compound & system & theory & remark & decadic logarithm of the rate of uptake on H-terminated Si normalised to that on SiO$_{2}$ (150 °C) \\
\hline
(100)-oriented Si substrate (2×1, every dimer atom bonded to one H) relative to an amorphous SiO$_{2}$ substrate (4.1 OH/nm²) & initial uptake of tricarbonyl(trimethylenemethane)ruthenium after the inhibitor trimethoxy(propyl)silane (100 Pa; a full layer wherever it stays), precursor pressure of 10 Pa & transition-state theory on r2SCAN+rVV10 (no better than guessing on published processes) & this method missed its lab check on sticking probabilities; first steps on ideal surfaces, not a film's selectivity; one patch of a glass that a learned potential made; the reference surface relaxed to a lower form; the slab has a lower form; this approach missed its lab check on selectivity; uptake on H-terminated Si is rough & -10.1 \\